First-principles data

compound  case  theory  ε(+/−) − Ev [eV]
θ-alumina  gallium-hafnium pair (Ga(Al)–Hf(Al))  r²SCAN  4.49